First-principles data

Crystal; System; Functional; Remark; Binding energy (positive if bound) relative to interstitial H 4.7 Å into the amorphous InGaZnO4 (Fermi level at the VBM of amorphous InGaZnO4) [eV]; Binding energy (positive if bound) relative to interstitial H 4.7 Å into the amorphous InGaZnO4 (Fermi level at mid-gap of amorphous InGaZnO4) [eV]; Binding energy (positive if bound) relative to interstitial H 4.7 Å into the amorphous InGaZnO4 (Fermi level at the CBM of amorphous InGaZnO4) [eV]
V_O with added H near the a-Al2O3/a-InGaZnO4 interface; 2.4 Å into the amorphous InGaZnO4 from interface 1; HSE06; "one site in one model; a nearby site is lower; a lower state of another sort isn't counted; a lower structure may be missing; the passivant doesn't stay bonded at the defect; includes a wider rearrangement of the stack; not checked against measurements"; 0.26; 0.26; 0.26